Simulation summary

crystal; functional; remark; result
loss of one H atom from adsorbed SiH3F to the Mo(321) surface, leaving SiH2F* and H*; optB88-vdW//rev-vdW-DF2; "the same calculation in rev-vdW-DF2 missed its lab check; it probably has a faster way to split"; "activation barrier from the adsorbed reactant 0.01 eV; energy of the transition state relative to the gas-phase reactant -2.12 eV"
the reaction C2H6* → C2H5* + H* on Ru(0001); r2SCAN+rVV10//rev-vdW-DF2; the same calculation in rev-vdW-DF2 missed its lab check; "activation barrier from the adsorbed reactant 0.58 eV; energy of the transition state relative to the gas-phase reactant 0.21 eV"
elementary step cyclo[CCHCHCHCH]* → cyclo[CCCHCHCH]* + H* on the Rh(211) surface; r2SCAN+rVV10//rev-vdW-DF2; "the same calculation in rev-vdW-DF2 missed its lab check; the slab's lower magnetic state isn't used"; activation barrier from the adsorbed reactant 0.91 eV
CHCC(O)CCHCHC* dissociation into CCHCHCC(C)O* and CH* on Ir(111); RPBE//rev-vdW-DF2; -; activation barrier from the adsorbed reactant 1.30 eV